Computed values

BaMg5 intermetallic (space group P6/mmm, hexagonal)
functional: r²SCAN, with faces that a learned potential relaxed and DFT didn't
E_f (5 nm NP, from slabs relaxed by MLIP, not DFT): 0.089 eV/atom

LiMg2In2 (space group Cmcm)
functional: r²SCAN, with faces that a learned potential relaxed and DFT didn't
E_f (5 nm NP, from slabs relaxed by MLIP, not DFT): -0.096 eV/atom